First-principles data

With HSE06, we obtain for perovskite barium hafnium sulfide a theoretical lowest direct bandgap of 2.03 eV and a theoretical band gap including spin-orbit coupling of 1.93 eV.
With r2SCAN, we obtain for Na2PtCuAl4Ge2 [I4/mmm] a theoretical energy band gap of 0.00 eV.
With r2SCAN, we obtain for the (111) surface of NbO2 [P21/c] a surface formation energy of 1.16 J/m^2.
Calculations on TaAu12 [Im-3] with r2SCAN yield a mass per unit volume of 18.01 g cm⁻³, a formation energy with respect to competing phases of 48 meV per atom, a cohesive energy E_c of 3.71 eV/atom and a density of states at the Fermi level of 0.41 per eV per atom.
With r2SCAN, we obtain for Mg5TeSe3S [R-3m] a theoretical lowest direct bandgap of 1.64 eV.
With r2SCAN, we obtain for V8C7 (vanadium carbide) [P4332] an average volume per atom of 9.5 Å^3/atom.
Calculations on a (109) slab of Rh3Cu2Al4 intermetallic [I4/mmm] with r2SCAN yield an electron work function of 4.88 eV.
With RPA on RPBE's orbitals, for r2SCAN's lowest face, we obtain for half-Heusler ZrRuTe a surface energy in the random phase approximation of 1.63 J/m^2.